First-principles data

At the PBEsol on r2SCAN+rVV10 geometries level, a free-standing (001) film of 2 cation layers cut from α-PbO2-type (Pbcn) TiO2 (indexed on a 4.5 × 5.5 × 4.9 Å cell, bare) (remark: not checked against measurements; these methods wrongly put other TiO2 phases below rutile) shows an energy of the parent bulk crystal relative to bulk rutile (P42/mnm) of -23.0 meV per cation.